trigonal AlGaAs2(11-20) in No. 156, 8.0 Å film; DFT (PBEsol); E_vac − E_VBM 5.39 eV
tetragonal BNbO4(110) in No. 141, 4.4 Å film; DFT (PBE); E_vac − E_VBM 7.76 eV